DFT results

GGA-PBE run on SnSi₅Ge₆ (Cm), uniaxially strained by +2.4% along [100] finished: lattice constant a = 13.69 Å, lattice constant b = 4.024 Å, lattice constant c = 11.41 Å, density = 4.075 g/cm³, mean distance to the nearest neighbour = 2.455 Å, shortest distance from Sn to its first shell of neighbours = 2.602 Å
GFN1-xTB (tight binding) run on NbTi₃C₄ (Pmmm), (001)-plane biaxial strain: +2.4% finished: energy relative to the unstrained cell = 16.26 meV/atom, mean in-plane stress, positive in tension = 11.08 GPa
DFT-LDA run on AlZnInO4 (R3m), on the lattice of ScZnInO4 finished: computed smallest direct gap = 1.474 eV
rev-vdW-DF2 run on WMoSe₂Te₂ (Cm), +2.4% uniaxial deformation along [010], cell otherwise fixed finished: electron effective mass = 0.57 m_e
GGA-PBEsol run on zinc-blende BP (F4̄3m), (110) biaxial strain, ε_∥ = +2.4%, ε_⊥ = 0 finished: energy relative to the unstrained cell = 17.69 meV/atom, mean in-plane stress, positive in tension = 9.886 GPa
vdW-DF run on In₂AlPAs₂ (Cm), uniaxially strained by +0.8% along [010] finished: electron effective mass = 0.08 m_e
GGA-PBE run on BiSbSeTe₂, two-dimensional structure, strained -3% along both in-plane axes finished: computed smallest direct gap = 1.185 eV
GGA-PBE run on Y₂Co₁₂As₇ (P6̄) finished: formation energy = -0.46 eV/atom